DFT results

At the HSE06 on r2SCAN+rVV10 geometries level, HfO2 in the polar orthorhombic Pca2_1 structure with Y replacing 6.25% and Si replacing 3.12% of the cations, charge-balanced by vacancies on 1.56% of the O sites (stress-free, one quasi-random Hf29Y2SiO63 cell, lowest unconstrained path found for polarization reversal in 32 formula units) (remark: not checked against measurements; the saddle is unconfirmed) shows a switching barrier of 26.1 meV per formula unit.

At the PBEsol level, a defect pair of B on the Al site and a missing Al atom in AlN (in the lowest form on its migration path) (remark: a rival form or path lies close; not checked against measurements) shows a relaxation volume (charge -3, Fermi level at the valence band top) of -3.9 Å³ and a relaxation volume (charge -3, Fermi level at the conduction band bottom) of -23.7 Å³.

According to ωB97M-V/SMD//B3LYP-D4 with no outer waters, aqueous-phase [ZrCl3(H2O)4]+ (pentagonal bipyramidal, singlet) has a HOMO energy of -10.657 eV, a LUMO energy (may be a diffuse state) of -0.180 eV, a continuum solvation energy of -386.0 kJ/mol and a dipole moment (about the center of mass) of 11.47 D.

According to PBEsol on r2SCAN geometries, an extra Ta atom in amorphous Ta75Si25 (relaxed from the largest voids, mean over sites) (remark: the same calculation in r2SCAN missed its lab check; a learned potential made the glass; some hops don't start from their lowest state; other atoms move most in some hops; single hops understate the barrier to diffusion) has a barrier of the easiest single hop of 1.72 eV and a solution energy at the easiest hop's saddle (against bulk Ta) of 3.19 eV.

At the CCSD(T)//ωB97X-D3(BJ) level, the gas-phase dissociative electron attachment e⁻ + SiCl3(SH) → SiCl3⁻ + SH (remark: not checked against measurements) shows a thermochemical threshold energy at 0 K of 0.91 eV.

At the r2SCAN ΔSCF on r2SCAN+rVV10 geometries level, an N atom (bonded to 3 C; one of 2 alike) of intact adsorbed 1,3-dimethylimidazol-2-ylidene on 2×1-reconstructed Si(100) slab with both atoms of every dimer singly Cl-terminated (coverage 0.85 per nm²) (remark: not checked against measurements; a bond of the surface opens; less sure, as electrons probably drifted into a level that the hole pulls down) shows a core-level N 1s binding-energy shift (relative to N bonded to 3 C in gaseous IMe) of 1.01 eV and a final-state (screening) part of the N 1s shift (relative to N bonded to 3 C in gaseous IMe) of -1.88 eV.

According to HSE06-D3(BJ)//r2SCAN+rVV10, the reaction O-[C3H9Si]* + Ru(EtCp)2 → O-Ru(EtCp)* + [C3H9Si]EtCp (Ru(EtCp)2 = bis(ethylcyclopentadienyl)ruthenium) at a full inhibitor layer of (dimethylamino)trimethylsilane (bound by SiMe3(NMe2) + H* → SiC3H9* + C2H7N; 2.5 per nm²), less one molecule per cell, on α-cristobalite SiO2(101) with 4.9 single silanols per nm² (1.63 nm² cell) (remark: not checked against measurements) has a reaction energy (from the separated reactants to the adsorbed products) of 2.63 eV.

At the rev-vdW-DF2 level, W in place of one Si atom 1.5 Å below the Si-terminated IrSi(011) surface (axes b < a < c) (remark: this method missed its lab check on pure metals; a whole plane shifted sideways, so it may depend on the slab's size; reference state: a whole plane shifted sideways, so it may depend on the slab's size) shows a segregation energy (from the like site 4.5 Å deep, negative if this site is favored) of -0.04 eV.

At the r2SCAN-D4/SMD//B3LYP-D4 level, the Si(NH2)3-NHSi(OH)3 + H2O reaction in aqueous solution (Si–N cleavage, silicon nitride cluster model) (3 further explicit waters, in pure water, associative path) (remark: this method missed its lab check) shows a Gibbs energy of the fourth intermediate relative to the separated reactants (adduct, 25 °C) of -7.2 kJ/mol, a Gibbs energy of the fifth transition state relative to the separated reactants (Si-N breaks, 25 °C) of 11.9 kJ/mol and a Gibbs energy of the product complex relative to the separated reactants (25 °C) of -82.8 kJ/mol.

At the rev-vdW-DF2 level, the reaction cyclo[CH(Si)CHCHCHCH]* → (Cp)* + Si* on Si-terminated Mo3Si(110) (remark: not checked against measurements) shows a reaction energy (each species adsorbed separately) of -0.42 eV.

According to r2SCAN+rVV10, one Ta atom on free-standing pristine monolayer GaS (where it lands, in a periodic sheet of 64 atoms) has a highest filled level relative to the vacuum (on the atom's side) of -5.04 eV and a lowest empty level relative to the vacuum (on the atom's side) of -4.09 eV.

According to scalar-relativistic MP2, a single gas-phase pair of neutral Co and Xe atoms (lowest electronic state found, relative to the separate atoms) (remark: not checked against measurements; less sure, as one determinant describes the pair poorly) has an interaction energy (1.2 Å apart) of 64.68 eV, an interaction energy (2 Å apart) of 1.452 eV, an interaction energy (2.4 Å apart) of 0.346 eV and an interaction energy (2.6 Å apart) of 0.165 eV.

At the ωB97X-D3(BJ) level, gaseous ZrCl3(OSiMe3)⁻ (doublet, anion of: trichloro(trimethylsiloxo)zirconium) shows a largest Cl-Zr-O angle of 135 degrees.

At the r2SCAN + T-matrix and Boltzmann transport level, V on Ge's site in zinc-blende GeSi (space group F-43m) (ordered model, charge -1, 2 unpaired electrons, no free-carrier scattering, 1e20 defects/cm³) (remark: this method missed its lab check on dopants that give free carriers; leaves out scattering by the defect's spin or reorientation; the real, disordered material conducts heat much less well) shows a lattice thermal conductivity at 300 K (with only the defect's mass change) of 113 W/(m K) and a lattice thermal conductivity at 300 K (with only the defect's force-constant change) of 53.8 W/(m K).

At the r2SCAN+rVV10 level, a C atom (bonded to 2 H, O and C) of intact adsorbed EtOH on Co(0001) (clean surface) (coverage 1.19 per nm²) shows a bond length C-H of 1.09 Å, a bond length C-O of 1.45 Å, a bond length C-C of 1.51 Å and a height above the adsorbate-free surface's top heavy atom of 3.2 Å.

At the scalar-relativistic CCSD(T) level, a single gas-phase pair of neutral Cd and W atoms (lowest electronic state found, classical scattering by the repulsive part of the potential, by centre-of-mass energy) (remark: not checked against measurements) shows a momentum-transfer cross section (at 100 eV) of 5.39 Å² and a momentum-transfer cross section (at 300 eV) of 3.46 Å².

At the r2SCAN on r2SCAN+rVV10 geometries level, a surface Ru atom (bonded to 9 Ru, and to Br of the adsorbate; 1.2 Å below the adsorbate-free surface's top heavy atom) beside intact adsorbed HBr on Ru(0001), with a quarter layer of O in hcp hollows (2×2) (coverage 0.99 per nm²) (remark: at best metastable, as a reacted form is lower) shows a Bader charge of Ru (ground state) of 0.04 e and a Bader charge of Ru (with the core hole, counting its charge) of -0.25 e.

At the RPBE on r2SCAN geometries level, Mn on the Hf site in HfN (space group Fm-3m, no. 225) (remark: not checked against measurements) shows a solution energy (against bulk Mn and bulk Hf) of 2.30 eV.

At the optB88-vdW//rev-vdW-DF2 level, the conversion of surface-bound Sc(C5H5)2Cl and AlCl3 into surface-bound Sc(C5H5)2 and AlCl4 on the Al3Sc(111) slab with mixed Al/Sc termination (remark: this method puts whole depositions too far uphill) shows a reaction energy (each species adsorbed separately) of 0.67 eV.

At the PBEsol level, delta-AuSn (space group P63/mmc) (remark: not checked against measurements) shows an electron-phonon coupling constant λ of 0.484, a transport electron-phonon coupling constant λ_tr (along a) of 0.478, a transport electron-phonon coupling constant λ_tr (along c) of 0.556 and a logarithmic average phonon energy ω_log of 6.81 meV.

According to scalar-relativistic LDA, a single gas-phase pair of neutral S and Tl atoms (lowest electronic state found, relative to the separate atoms) (remark: not checked against measurements) has an interaction energy (0.7 Å apart) of 623.0 eV, an interaction energy (0.8 Å apart) of 375.5 eV and an interaction energy (0.9 Å apart) of 229.7 eV.

At the rev-vdW-DF2 level, nitrogen adatom layer on the aluminum-terminated (001) surface of θ-CuAl2 (1.46 nm² cell) (remark: the surface itself rearranges) shows a work function (10.9 per nm²) of 3.91 eV, a mean Bader charge per adsorbate (10.9 per nm²) of -2.26 e, a work function (13.7 per nm²) of 4.19 eV and a mean Bader charge per adsorbate (13.7 per nm²) of -2.26 e.

At the r²SCAN level, an In atom (bonded to 6 O; 2.73 Å from the defect) at interstitial H (charge +1; as a hydroxyl; nearest metals In at 2.6 Å, Zn at 2.7 Å, In at 2.7 Å, In at 2.7 Å and In at 2.8 Å) in amorphous 2:1:2 indium-gallium-zinc oxide (remark: not checked against measurements; a learned potential made the glass; without the cell's charged background, about 0.2 eV higher per unit of positive charge; with the core hole its sign may differ) shows an initial-state In 1s binding-energy shift (relative to its element's mean in the defect-free film) of -0.13 eV and an initial-state In 1s binding-energy shift (relative to the same atom without the defect) of 0.32 eV.

At the HSE06 (relaxed in HSE06) level, the +2 charge state of the peroxide created when holes self-trap in amorphous 1:2:1 In-Ga-Zn oxide (on atoms within a few Å of an O site at the top of the valence band, originally bonded to Zn at 1.89 Å, Zn at 1.92 Å, Zn at 1.94 Å) (remark: a learned potential made the glass; not checked against measurements, and a related check on crystals missed; one site in one model; includes a lasting rearrangement of the glass) shows a transition level below conduction band (+2/0) of 2.05 eV, a transition level below conduction band (+2/+1) of 1.73 eV, a transition level above valence band (+2/0) of 0.79 eV and a transition level above valence band (+2/+1) of 1.12 eV.